The etch step (*O)3SiH + HF(g) + NH3(g) → (*O)2SiHF + *OH + NH3(g) (HF breaking the Si-O back bond, with NH3 as the proton's relay) on α-cristobalite SiO2(101) with 4.9 Si-H per nm² (computational cell spanning 1.63 nm² in the surface plane) was studied in HSE06-D3(BJ)//r²SCAN+rVV10 with a ωB97M-V cluster correction (remark: not checked against measurements), where its E(slab with both reactants co-adsorbed) − E(slab) − ΣE(isolated molecules) equals -0.85 eV, its energy of the separated products relative to the separated reactants equals 0.11 eV and its energy of the adsorbed products relative to the separated reactants equals -0.46 eV.